First-principles data

With HSE, we obtain for the (010) surface plane of Mn₆Co₅Ga in Cmmm (thickness t = 12.0 Å) a theoretical band gap of 0.0 eV.

With r²SCAN, we obtain for Ni replacing B (Ni(B)) in cubic BAs in F4̄3m (1 out of 27) (remark: doubtful) a net spin moment of the cell of 0.185 μB and a largest spin moment on one atom of 0.079 μB.

With r²SCAN, we obtain for Sr substituting for Ba (10-fold site) in Ba4OBr6 in P63mc (1 in 16) a substitution energy of 0.4 eV.

Calculations on Ag₃AlGa₂S₆ in P31m with HSE yield a density of 5.042 g/cm³, a mean distance to the nearest neighbour of 2.421 Å, a lattice constant a of 6.155 Å, a lattice constant c of 6.850 Å, a mean distance from Al to its 6 nearest neighbours of 2.424 Å and a mean distance from Ga to its 6 nearest neighbours of 2.462 Å.

Calculations on the (001) surface of IrCo2 in C2/m (5.8 Å film) with GAM yield a work function of 4.9 eV.

Calculations on Zr5CuSb3 in P63/mcm with HISS yield a density of states within about 0.4 eV of the Fermi level of 0.437 states/eV per atom.

Calculations on the (100) surface plane of SrZnGa in Imm2 (thickness t = 6.9 Å) with HSE yield a density of states within about 0.2 eV of the Fermi level of 0.601 states/eV per atom.

With MS1, we obtain for a neutral Zr-on-Pt antisite defect (Zr(Pt)) in Zr₂PtPdCu₂In₂ in P4̄m2 (32-site supercell) a density of states within about 0.4 eV of the Fermi level of 0.529 states/eV per atom.

Calculations on a neutral Pt-on-Mn antisite defect (Pt(Mn)) in MnPt₅ in C2/m (36-site supercell, μ_Mn at the Mn-rich limit) with GGA-PBEsol yield a formation energy of 1.2 eV.

With GAM, we obtain for a (001) surface slab of Ir₂O₂F₃ (with a thickness of about 11 Å, orientation given in the ordered crystal's own axes) a theoretical band gap of 0.0 eV.

With r²SCAN, we obtain for Nb replacing Ti (Nb(Ti)) in Ta₃Ti₂C₅ in R3̄m (doped with 25% niobium) a lattice constant a of 3.134 Å, a lattice constant c of 38.28 Å, a mean distance from the doped site to its 6 nearest neighbours of 2.233 Å and a change in volume per atom of 0.976 %.

With r²SCAN+SOC, we obtain for the (100) surface plane of TiVW in P4/nmm (thickness t = 6.2 Å) a work function of 3.7 eV.